DFT results

Si$_{2}$Cl$_{6}$ on amorphous HfO$_{2}$ with 6.7 OH/nm² (coverage 0.84 per nm², reacted: split into Si2Cl5 (on O) and Cl (unbound), 1 Si-Cl bond opened) was studied in rev-vdW-DF2//r²SCAN+rVV10 (remark: not checked against measurements; one small patch, and a learned potential made the glass; other products may be lower), where its reactive adsorption energy from the gas (negative if exothermic) equals -1.93 eV.

Within rev-vdW-DF2//r²SCAN+rVV10, NH on H-terminated Si$_{0.5}$Ge$_{0.5}$(100)-(2×1), with one H per dimer atom (coverage 0.82 per nm², reacted: NH2 (with H from the surface, on Si)) (remark: not checked against measurements; one random arrangement of the alloy; other products may be lower) is found to have a reactive adsorption energy from the gas (negative if exothermic) of -4.85 eV.

HBr on the bare iridium (111) surface (coverage 0.98 per nm², reacted: split into Br (on Ir) and H (on Ir), 1 Br-H bond opened) was studied in r²SCAN+rVV10 (remark: this method missed its lab check; other products may be lower), where its reactive adsorption energy from the gas (negative if exothermic) equals -2.02 eV.

CF2 adsorbed on GaN(0001), with OH on three in four of the top Ga atoms and H2O on the rest (coverage 0.95 per nm², reacted: CHF2 (with H from the surface, on O)) was studied in r²SCAN+rVV10 (remark: not checked against measurements; the slab has an unscreened polarization field; the surface is metastable, as it has a lower form; other products may be lower), where its reactive adsorption energy from the gas (negative if exothermic) equals -3.05 eV.

Within rev-vdW-DF2//r²SCAN+rVV10, InMe3 adsorbed on bare Si(100), with buckled dimers (p(2×2)) (coverage 0.85 per nm², reacted: split into InCH3 (on Si) and 2 × CH3 (on Si), 2 In-C bonds opened) (remark: the same calculation in r2SCAN+rVV10 missed its lab check; other products may be lower) is found to have a reactive adsorption energy from the gas (negative if exothermic) of -4.62 eV.

Within r²SCAN+rVV10, MoF$_{6}$ adsorbed on a bare RuAl(110) slab (coverage 1.00 per nm², reacted: split into MoF5 (on Al and Ru) and F (on Al and Ru), 1 Mo-F bond opened) (remark: this method missed its lab check; other products may be lower) is found to have a reactive adsorption energy from the gas (negative if exothermic) of -3.82 eV.

Within r²SCAN+rVV10, AlMe3 adsorbed on amorphous InGaZnO4 with 6.9 OH per nm² (coverage 0.86 per nm², reacted: split into AlC2H6 (on O) and CH3 (on Ga), 1 Al-C bond opened) (remark: not checked against measurements; one small patch, and a learned potential made the glass; counts from the monomer, though the vapour can be largely dimers; the surface is metastable, as it has a lower form; other products may be lower) is found to have a reactive adsorption energy from the gas (negative if exothermic) of -2.96 eV.

Within rev-vdW-DF2//r²SCAN+rVV10, SiMe2Cl2 adsorbed on hydroxylated monoclinic ZrO2(-111), with 4.5 bridging OH per nm² (coverage 0.75 per nm², reacted: split into SiC2H6Cl (on O) and Cl (on Zr), 1 Si-Cl bond opened) (remark: not checked against measurements; other products may be lower) is found to have a reactive adsorption energy from the gas (negative if exothermic) of -1.81 eV.

F2 adsorbed on bare Rh(111) (coverage 1.01 per nm², reacted: split into 2 × F (on Rh), 1 F-F bond opened) was studied in RPBE (remark: the same calculation in r2SCAN+rVV10 missed its lab check), where its reactive adsorption energy from the gas (negative if exothermic) equals -4.60 eV.

iPrOH adsorbed on dried amorphous SiO2, with strained, exposed Si and 1.4 free OH per nm² (coverage 0.69 per nm², reacted: split into C3H7O (on Si) and H (on O), 1 O-H bond opened) was studied in rev-vdW-DF2//r²SCAN+rVV10 (remark: the same calculation in r2SCAN+rVV10 missed its lab check; one small patch, and a learned potential made the glass; the surface is metastable, as it has a lower form; other products may be lower), where its reactive adsorption energy from the gas (negative if exothermic) equals -2.25 eV.

SiCl$_{4}$ on GaAs(110) with OH on all top Ga sites and H on all top As sites, one per site (coverage 0.74 per nm², reacted: split into SiOHCl3 (with OH from the surface, unbound) and Cl (on Ga), 1 Si-Cl bond opened) was studied in HSE06-D3//r²SCAN+rVV10 (remark: not checked against measurements; the surface is metastable, as it has a lower form; other products may be lower), where its reactive adsorption energy from the gas (negative if exothermic) equals -2.02 eV.

SiH2(NEt2)2 adsorbed on bare anatase TiO2(101) (coverage 0.52 per nm², reacted: its Si on 1 O, rearranged, and in the adsorbate 1 Si-H bond opened and 1 N-H bond formed) was studied in RPBE-D3//r²SCAN+rVV10 (remark: not checked against measurements; electrons probably enter the slab's conduction band, so it's sensitive to the cell and method; other products may be lower), where its reactive adsorption energy from the gas (negative if exothermic) equals -2.11 eV.

SiH$_{2}$Cl$_{2}$ adsorbed on the fluorinated wurtzite ZnO(10$\bar{1}$0) surface with a surface F density of 11.9 nm⁻² (coverage 0.75 per nm², reacted: split into SiH2FCl (with F from the surface, unbound) and Cl (on Zn), 1 Si-Cl bond opened) was studied in r²SCAN+rVV10 (remark: not checked against measurements; the surface is metastable, as it has a lower form; other products may be lower), where its reactive adsorption energy from the gas (negative if exothermic) equals -1.51 eV.

H$_{2}$ on the bare cobalt (0001) surface (coverage 1.19 per nm², reacted: split into 2 × H (on Co), 1 H-H bond opened) was studied in rev-vdW-DF2 (remark: the same calculation in r2SCAN+rVV10 missed its lab check; other products may be lower), where its reactive adsorption energy from the gas (negative if exothermic) equals -0.74 eV.

Within r²SCAN+rVV10, ZnEt2 adsorbed on bare rutile SnO2(110) (coverage 0.78 per nm², reacted: split into ZnC2H5 (on O) and C2H5 (on O), 1 Zn-C bond opened) (remark: not checked against measurements; electrons probably enter the slab's conduction band, so it's sensitive to the cell and method; depends on the slab's thickness; other products may be lower) is found to have a reactive adsorption energy from the gas (negative if exothermic) of -2.99 eV.

CH$_{2}$ on amorphous Al$_{2}$O$_{3}$ with 7.2 OH/nm² (coverage 0.90 per nm², reacted: CH3 (with H from the surface, on O)) was studied in r²SCAN+rVV10 (remark: not checked against measurements; one small patch, and a learned potential made the glass; the surface is metastable, as it has a lower form; other products may be lower), where its reactive adsorption energy from the gas (negative if exothermic) equals -3.85 eV.